Calculated properties

A surface Rh atom (bonded to 9 Rh, and to O of the adsorbate; 0.1 Å above the adsorbate-free surface's top heavy atom; one of 3 alike) beside intact adsorbed Si(OEt)4 on bare (111)-oriented rhodium surface (adsorbate coverage of 1.01 per nm²) was studied in r2SCAN on r2SCAN+rVV10 geometries, where its Bader charge of Rh (ground state) equals 0.06 e and its Bader charge of Rh (with the core hole, counting its charge) equals -0.06 e.